Task: estimate the PBEsol+U result for Hg substituting for Cu in Cu3N (Pm-3m) (1 in 24).
Answer: calculated HOMO-LUMO energy gap ΔE$_{HL}$ 0.000 eV

Q: What does HSE give for the point defect Ge$_{In}$ in scandium indium selenide Sc$_2$InSe (R$\bar{3}$m) (1 in 7)?
A: The substitution energy is -0.61 eV.

Q: What does GGA-PBEsol give for the (11-20) surface of HfWSi2C4 (P3m1) (4.8 Å film)?
A: The electronic DOS in a window of about ±0.2 eV centered on the Fermi energy is 0.297 states/eV per atom.

Q: What does HSE give for In$_2$Ga$_3$P$_2$Sb$_3$ (Cm)?
A: The ΔH$_f$ is -0.27 eV/atom.

Task: estimate the vdW-DF2 result for the (001) facet of Zr$_6$NO$_2$ (Pnnm) (4.9 Å film) (remark: doubtful: it includes the strain energy of another functional's geometry).
Answer: γ$_{surf}$ 1.48 J m-2

Q: What does r²SCAN+D3(BJ) give for Ga$_4$NPAs$_2$ (I$\bar{4}$2m)?
A: The mean atomic volume is 18.5 Å^3/atom.

Q: What does GGA-PBEsol give for WIrRhAl (I4/mmm)?
A: The electronic DOS in a window of about ±0.4 eV centered on the Fermi energy is 0.326 states/eV per atom, the VRH shear modulus G is 165.7 GPa, the VRH-averaged elastic modulus E is 415.4 GPa, the highest Γ-point phonon frequency of the simulation cell is 373.4 1/cm, the energy relative to the composition-weighted average of WRh$_2$Al and WIr$_2$Al in their P4/mmm forms is -7.924 meV/atom and the Poisson's ratio (Voigt–Reuss–Hill average) is 0.254.

Task: estimate the r²SCAN+rVV10 result for InSbTe$_2$ (P2$_1$/m).
Answer: mean atomic volume 31.3 Å^3/atom